DFT results

When the sodium lithium zirconium selenide NaLiZrSe₃ (#12) ((001) biaxial strain, ε = +1.6%) is calculated with DFT (r2SCAN), the lowest zone-center optical phonon frequency (negative if imaginary) is 65.03 cm⁻¹.

We ran DFT (r2SCAN) on SrCdS2O8 (R-3) (remark: doubtful) and found that its harmonic average of the effective mass of holes over crystal directions is 3.091 m_0.